Calculated properties

| Crystal | Case | Method | Remark | Result |
|---|---|---|---|---|
| bare (100) face of TiN | reaction Ru(EtCp)2 → C14H17Ru* + H* (by C-H scission, on the surface's metal atoms; Ru(EtCp)2 = bis(ethylcyclopentadienyl)ruthenium) at a full inhibitor layer of CF3C2H4SH (bound by CF3C2H4SH → C3H4SF3* + ½ H2; 5.6 per nm²), 10 Pa gas pressure, 1.78 nm² cell | transition-state theory on optB88-vdW//r²SCAN+rVV10 | not checked against measurements; from a constrained structure, not a true saddle; the final products' energy is unknown; with estimated vibrations | log10 of the net rate per site in s⁻¹, ignoring competing reactions (150 °C) -70.5; log10 of the net rate per site in s⁻¹, ignoring competing reactions (250 °C) -57.2; log10 of the net rate per site in s⁻¹, ignoring competing reactions (350 °C) -48.1 |
| bare Mo(110) surface | reaction C4H9S* → C4H9* + S* at a full inhibitor layer of butanethiol (bound by BuSH → C4H9S* + ½ H2; 5.9 per nm²), surface cell area 1.54 nm² | transition-state theory on optB88-vdW//r²SCAN+rVV10 | r2SCAN+rVV10 missed its lab check on layers' densities and losses; a structure isn't fully relaxed; the loss may only thin the layer; the product can fall back, so it assumes a further step that takes 1 s; the products may lie far above their lowest places; with estimated vibrations | log10 of the net rate per site in s⁻¹, ignoring competing reactions (150 °C) 2.4; log10 of the net rate per site in s⁻¹, ignoring competing reactions (250 °C) 1.9; log10 of the net rate per site in s⁻¹, ignoring competing reactions (350 °C) 1.5; log10 of the net rate per site in s⁻¹, ignoring competing reactions (450 °C) 1.3 |